DFT results

compound & case & method & remark & result \\
\hline
Ru(0001) with a terrace F coverage of 1.0 nm⁻² & etch step *RuO3 + *F → RuO3F(g) (the Ru is an adatom, and takes F from the terrace), A = 1.01 nm² per surface cell & r2SCAN+rVV10 & not checked against measurements; a structure isn't fully relaxed; other bonds change too & reaction energy (to the adsorbed products, before desorption) 0.27 eV \\
Mo(110) clean surface & reaction Me* + H* → CH4 (ligand's removal by adsorbed hydrogen; following CH4 → Me* + H*), lateral cell area of 1.12 nm² & r2SCAN+rVV10 & not checked against measurements & reaction energy (to the separated products) 1.12 eV; reaction energy (to the adsorbed products, before desorption) 0.94 eV; desorption energy of the gaseous product 0.18 eV \\